First-principles data

film of iron (110) on silicon carbide (110) (F4̄3m) / r²SCAN+rVV10 / shortest distance across 1.95 Å / interface dipole -0.10 eV
strontium selenide (100) with a tetragonal hafnium oxide (001) overlayer / r²SCAN+rVV10 with HSE06 band edges / valence offset (film less substrate) -3.05 eV / conduction offset (film less substrate) 0.31 eV
diiridium phosphide (111)/lead iodide (0001) [4H polytype] interface / r²SCAN+rVV10 with HSE06 band edges (remark: this method failed a lab check: a barrier's change between two metals on one substrate) / hole barrier 1.12 eV
chromium tetraboride (001)/rhombohedral molybdenum disulfide (0001) interface / r²SCAN+rVV10 with HSE06 band edges (remark: this method failed a lab check: a barrier's change between two metals on one substrate) / electron barrier 0.65 eV / hole barrier 0.76 eV